First-principles data

| Compound | System | Theory | Remark | Change in electrostatic potential from the vacuum below to the vacuum above [V] |
|---|---|---|---|---|
| CuInP₂S₆-type monolayer of AgScP₂S₆ | P↑, relaxed from a polar initial configuration | HSE06 on r2SCAN+rVV10 geometries | not checked against measurements; it has no polar well | 0.001 |
| monolayer HfS2 on a polar monolayer of CuGaP2Se6 | √3×√3 on 1×1 cells, rotated by 30°, the polar layer strained to fit, the polar layer's dipole towards HfS2, which lies on its side with the Cu | HSE06-D3(BJ) on r2SCAN+rVV10 geometries | not checked against measurements | 0.295 |
| single sheet of InTe in the GaSe structure type on a polar single sheet of Ga₂Se₃ in the α-In₂Se₃ structure type | √3×√3 on 2×2 cells, rotated by 30°, the polar layer strained to fit, the polar layer's dipole towards GaSe-type InTe, which lies on its fourfold side | HSE06-D3(BJ) on r2SCAN+rVV10 geometries | not checked against measurements | 1.324 |
| polar α-In₂Se₃-type monolayer Ga₂Se₃ covered with a monolayer of ZrS₂ | 1×1 on 1×1 supercell, polar layer strained to match, polarization pointing away from ZrS₂, which sits on the sixfold-coordinated side | r2SCAN+rVV10 | not checked against measurements | -1.380 |
| bilayer heterojunction with a PtSe₂ top layer and a polar CuGaP₂Se₆ bottom layer | polar layer strained into a √3×√3 on 1×1 coincidence cell at 30° rotation, with both its copper side and its dipole facing PtSe₂ | rev-vdW-DF2 | not checked against measurements | 0.275 |